First-principles data

- BiMgRb [#129]: DFT (LDA) (remark: doubtful: it includes the strain energy of another functional's geometry) formation energy per atom -0.54 eV/atom
- La2AgAuGa4 [Amm2]: r2SCAN+SOC formation energy per atom -0.65 eV/atom
- Ag6Pd7 [#166]: DFT-r2SCAN formation energy per atom 0.01 eV/atom
- GaCd2LiSe3S [#8]: DFT-PBEsol formation energy per atom -0.75 eV/atom
- Hf2Zr2Nb3N7 [C2/m]: optB88-vdW (remark: doubtful: it includes the strain energy of another functional's geometry) formation energy per atom -1.83 eV/atom
- Y2ScAlO6 [P21/c]: WC (remark: doubtful: it includes the strain energy of another functional's geometry) formation energy per atom -3.64 eV/atom
- InZnAgPd [#216]: DFT-r2SCAN formation energy per atom -0.27 eV/atom
- Ba2AuN [R-3m]: DFT-PBEsol formation energy per atom -0.56 eV/atom
- TaMo10 [C2/m]: r2SCAN+SOC (remark: doubtful: it includes the strain energy of another functional's geometry) formation energy per atom -0.05 eV/atom
- Ni2La3Si3 [#63]: DFT-PBEsol formation energy per atom -0.73 eV/atom
- Au3Zn3Rh4Y6 [#38]: PET-OMAD-S (machine-learned potential) formation energy per atom -0.71 eV/atom
- Ag3Ca3As2Sb [#189]: DFT (LDA) (remark: doubtful: it includes the strain energy of another functional's geometry) formation energy per atom -0.82 eV/atom